With HSE06, we obtain for K2BaPb2Te4 [C2/m] a theoretical E_gap of 1.17 eV.
With LDA (VWN), we obtain for BeCd3S4 [I-42m] a theoretical direct gap Eg,dir of 1.438 eV.
Calculations on NbMoSi2C4 [P3m1] with MACE-MPA-0 (machine-learned potential) yield a single-crystal elastic constant C44 of 59.01 GPa, a polycrystalline Poisson's ratio ν (Hill average) of 0.323, a polycrystalline longitudinal elastic wave velocity vl of 7.205 km/s, a transverse elastic wave velocity in the polycrystal of 3.684 km/s and a Debye temperature (elastic) of 534.2 K.
Calculations on 1T-Sc2CCl2 [P-3m1] with mBEEF (remark: doubtful: it includes the strain energy of another functional's geometry) yield a ΔEf of -1.78 eV atom⁻¹.
Calculations on Mn3AuN [P-4m2] (+3% biaxial strain in the (110) plane) with r2SCAN yield an atomic volume of 13.7 Å^3/atom.
Calculations on B3AlSb3As [Pmm2] with r2SCAN yield a Hill-averaged shear modulus GH of 69.57 GPa, a Young's modulus E in the Hill approximation of 167.1 GPa, a polycrystalline Poisson's ratio ν (Hill average) of 0.201, an estimated Vickers hardness (empirical correlation) of 10.51 GPa, a polycrystalline longitudinal elastic wave velocity vl of 5.906 km/s and a transverse elastic wave velocity in the polycrystal of 3.614 km/s.
With PET-OMat-S (machine-learned potential), we obtain for Hf2VSi2 [P4/mbm] a lowest q = 0 optical phonon frequency ν_opt (minus sign if imaginary) of 72.20 cm⁻¹.
With r2SCAN, we obtain for Lu2NiAl4Si2 [I4/mmm] an atomic volume of 17.2 Å^3/atom.